hybrid DFT (HSE06) run on tetragonal InTe (I4/mcm) finished: formation energy = -0.4 eV/atom; vs experiment: formation enthalpy -17.2 kcal/mol (298 K)
mBEEF run on TaCo2Al (Fm-3m), uniaxially strained by -2.25% along [110], zero transverse strain finished: net magnetic moment μ = 0.5 μB per atom; vs experiment: unstrained TaCo2Al (L2_1, Fm-3m): saturation moment per atom 0.375 μB